DFT results

At the scalar-relativistic r²SCAN level, an isolated pair of neutral P and Co atoms (lowest electronic state found, relative to the separate atoms) (remark: not checked against measurements; r2SCAN's free Co atom has a configuration that isn't the lowest in CCSD(T)) shows a pair potential V(r) at r = 1.4 Å of 5.688 eV, a pair potential V(r) at r = 1.5 Å of 2.297 eV, a pair potential V(r) at r = 1.6 Å of 0.105 eV, a pair potential V(r) at r = 1.8 Å of -2.111 eV and a pair potential V(r) at r = 2 Å of -2.699 eV. At the transition-state theory on rev-vdW-DF2//r²SCAN+rVV10 level, the reaction O-H* + GaMe3 → O-GaMe2* + CH4 (first ligand exchange) on hydroxylated (101) surface of α-cristobalite SiO2, 4.9 OH nm⁻², all single silanols (cell cross-section 1.63 nm² parallel to the surface) (remark: r2SCAN+rVV10 missed its lab check on barriers) shows a base-10 logarithm of the rate constant (s⁻¹) at 300 °C, with the adsorbed state as the initial state of 8.1 and a base-10 logarithm of the rate constant (s⁻¹) at 400 °C, with the adsorbed state as the initial state of 8.8. At the ωB97M-V//PBE0-D3(BJ) level, the gas-phase reaction tmeda → 2 CH3N(CH2)CH3 (tmeda: tetramethylethylenediamine) (remark: not checked against measurements) shows an enthalpy change for the reaction at 298 K of 293.9 kJ mol⁻¹. According to HISS, the V_Ga–V_O center in IGZO (InGaZnO4) (space group P2/m) (cation-ordered cell, O site with 2 Ga + 2 Zn neighbours and average bond length 1.99 Å, M = 2 μB at charge +1, M = 1 μB at charge 0) (remark: one charge is never the lowest (negative U); such values missed their lab check) has a reorganization energy in charge state +1, from the optimized geometry of charge state 0 of 1.21 eV, a Huang–Rhys factor S for relaxation in charge state +1 from the geometry of charge state 0 of 41, an effective mode energy in charge state +1, one-dimensional +1/0 configuration coordinate of 25 meV, a reorganization energy in charge state 0, from the optimized geometry of charge state +1 of 1.43 eV, a Huang–Rhys factor S for relaxation in charge state 0 from the geometry of charge state +1 of 44 and an effective mode energy in charge state 0, one-dimensional +1/0 configuration coordinate of 29 meV. According to LC-ωPBE-D3(BJ)/SMD//B3LYP-D4, Y(OH)2(H2O)–OY(OH)2(H2O) + H2O (aqueous Y–O cleavage, Y2O3 cluster model) (hydrolysis in pure H₂O, 3 explicit waters in addition to the reactants) (remark: this method missed its lab check; rough, as its top isn't a saddle; the metal has fewer neighbors than in many solids, so may react far more easily than its film; the metal may hold too few waters; ωB97M-V's barriers on metals are below measured ones; forms with a further bridge, which can be much lower, were left out) has a ΔG‡(25 °C, largest rise from reactants or any earlier minimum) of 35.1 kJ mol⁻¹ and a decadic logarithm of the Eyring–Polanyi rate per bond in s⁻¹ at 25 °C in neat water of 6.6. At the r²SCAN-D4//ωB97X-D3(BJ) level, the gas-phase dissociative electron attachment e⁻ + Ru(Me-amd) → Ru⁻ + Me-amd (Me-amd: N,N'-dimethylacetamidinato) (remark: not checked against measurements; a ground state's spin is unsure; an atom's spin-orbit lowering may be too small) shows a thermochemical threshold E_th(0 K) of 1.86 eV. According to DFT-PBEsol, ZrO2:(Al,Ta) in the polar Pca2₁ phase, on 6.25% and 6.25% of cation sites respectively (zero stress, single Zr28Al2Ta2O64 SQS, homogeneous polarization switching via the tetragonal phase) (remark: the same calculation in r2SCAN+rVV10 missed its lab check; real films switch at far lower fields) has a theoretical intrinsic coercivity from the steepest slope of the polarization-reversal path, forward of 6.3 MV/cm and a theoretical intrinsic coercivity from the steepest slope of the polarization-reversal path, backward of 9.2 MV/cm. At the DFT-r2SCAN level, an O atom (bonded to 3 Ga; 2.36 Å from the defect) at an O vacancy holding two H (charge 0; as two H on metals; the missing O was bonded to 3 Ga; nearest metals Ga at 1.8 Å, Ga at 1.8 Å, Ga at 2.5 Å, Ga at 3.1 Å and Ga at 3.5 Å) in amorphous Ga2O3 (remark: such values missed their lab check; a learned potential made the glass) shows a C_Q(¹⁷O) of 6.58 MHz and an EFG tensor asymmetry of 0.46.